formula & symmetry & functional & distance to the next valence band [eV] \\
\hline
Ag(C$_{4}$H$_{4}$N$_{2}$)(NO$_{2}$) & C2/c, monoclinic & r²SCAN+rVV10 & 0.04 \\